compound	symmetry	theory	result
CaMgZn2Al intermetallic	I-4m2	MS1	DOS near EF (about ±0.2 eV) 0.469 states/eV per atom
IrWO5	I4mm	hybrid DFT (HSE06)	DOS near EF (about ±0.2 eV) 0.206 states/eV per atom; spin polarization near the Fermi level -99.72 %; largest single-site spin moment (m_max) 1.465 μ_B